DFT results

| compound | space group | system | experimental value | theory | remark | result |
|---|---|---|---|---|---|---|
| monoclinic La$_{2}$Pt$_{8}$Cu$_{2}$AlGa$_{3}$ | Pm, #6 | - | - | PET-OMat-S (machine-learned potential) | - | G$_{VRH}$ 35.75 GPa; Young's modulus (Voigt–Reuss–Hill average) 98.17 GPa; highest Γ-point phonon frequency of the simulation cell 301.8 cm-1; enthalpy of mixing ΔH$_{mix}$ from the R$\bar{3}$m end members LaPt$_{4}$CuAl$_{2}$ and LaPt$_{4}$CuGa$_{2}$ -0.483 meV/atom; Poisson's ratio (Voigt–Reuss–Hill average) 0.373; speed of sound (longitudinal, polycrystalline) 3.706 km/s |
| hexagonal Mn-Rh compound Mn$_{5}$Rh (10$\bar{1}$0) surface | P$\bar{6}$2m, #189 | 15.1 Å thin film | - | GGA-PBEsol | doubtful: the cells may be in different spin or electronic states, so their differences needn't come from the stated change | work function Φ 4.39 eV |
| rhombohedral La-Ag-Zn-Al compound La$_{4}$AgZn$_{2}$Al | R$\bar{3}$m, #166 | - | - | HSE | - | computed band-gap energy 0.00 eV |
| tetragonal Ta-Nb-Au compound Ta$_{3}$Nb$_{2}$Au | P4/mmm, #123 | neutral He at an interstitial site, pure-element reservoirs, 24-atom supercell | - | GGA-PBEsol | - | formation energy 3.22 eV |
| orthorhombic Ga$_{2}$Al$_{3}$P$_{4}$As | Imm2, #44 | neutral As-on-Al antisite defect (site 2 of 3), cell size N$_{atoms}$ = 30 | - | WC | - | computed largest E$_{g}$ near the Fermi energy 0.402 eV |
| orthorhombic In$_{3}$Ga$_{3}$As$_{4}$Sb$_{2}$ | Pmm2, #25 | neutral Sb-on-Ga antisite defect (site 1 of 3), pure-element reservoirs, 24-atom supercell | - | GGA-PBEsol | - | formation energy 1.74 eV |
| tetragonal magnesium aluminum selenide MgAl$_{2}$Se$_{4}$ | P$\bar{4}$2m, #111 | neutral Mg vacancy, cell size N$_{atoms}$ = 28 | - | r²SCAN | - | total magnetization of the cell 2 μ_B; maximum site-projected spin moment 0.307 μ_B |
| Zr2Si | I4/mmm | (100) surface, 3.9 Å film | bulk Zr2Si (tetragonal, I4/mcm): band gap = 0 eV (metallic, no gap) | GGA-PBEsol | - | computed band-gap energy 0.00 eV |